[DFT-r2SCAN] O10P3Sn2 (Cm, no. 8): average Sn-site bond length (7 nearest neighbors) = 2.517 Å